Calculated properties

Formula, Symmetry, System, Functional, Wavenumber of the lowest-lying optical phonon at the Brillouin zone centre (negative if imaginary) [cm-1]
orthorhombic NiPtCoAl, Pmm2, -, PET-OMat-S (machine-learned potential), 125.5
monoclinic ZrHfS4, P2/m, +6.75% shear strain between [010] and [100], PBE+D3(BJ), 64.10